ordered ZnSe0.4Te0.6 (space group Cm) was studied in r2SCAN, where its formation enthalpy equals -0.66 eV/atom. C15 ScAl2 (space group Fd-3m) was studied in PET-OMAD-S (machine-learned potential), where its formation enthalpy equals -0.49 eV/atom. Experiment gives it a formation enthalpy of -141.6 kJ/mol, or -0.4892 eV/atom (reaction calorimetry). Within MS2, scheelite-type YVO4 (space group I41/a) (remark: doubtful: it includes the strain energy of another functional's geometry) is found to have a formation enthalpy of -3.15 eV/atom. GaAl5N6 (space group P3m1) was studied in PET-OMat-S (machine-learned potential), where its formation enthalpy equals -1.30 eV/atom. Within PBE, MoCoSi4 (space group R-3m) (remark: doubtful: it includes the strain energy of another functional's geometry) is found to have a formation enthalpy of -0.22 eV/atom. ScGaAlN3 (space group P3m1) was studied in PET-OMat-S (machine-learned potential), where its formation enthalpy equals -1.13 eV/atom. Within PBE, K2GeBr6 (space group P4/mnc) is found to have a formation enthalpy of -1.16 eV/atom. Ti4MoCN4 (space group Imm2) was studied in PBEsol (remark: doubtful: it includes the strain energy of another functional's geometry), where its formation enthalpy equals -1.45 eV/atom. CdAl4As4S (space group R3m) was studied in SCAN (remark: doubtful: it includes the strain energy of another functional's geometry), where its formation enthalpy equals -0.65 eV/atom. Cs2SnZnBr6 (space group I4/m) was studied in PBE+D3(BJ) (remark: doubtful: it includes the strain energy of another functional's geometry), where its formation enthalpy equals -1.44 eV/atom. Within SCAN, TaW5 (space group Cmmm) (remark: doubtful: it includes the strain energy of another functional's geometry) is found to have a formation enthalpy of -0.04 eV/atom. Within PBEsol+D3(BJ), HAlSe2 (space group Pnma) (remark: doubtful: it includes the strain energy of another functional's geometry) is found to have a formation enthalpy of -0.47 eV/atom.